Calculated properties

Q: What does vdW-DF3-opt1 give for TiNb<sub>3</sub>C<sub>2</sub>P<sub>2</sub> (P3m1, no. 156)?
A: The mean atomic volume is 13.2 Å³ per atom.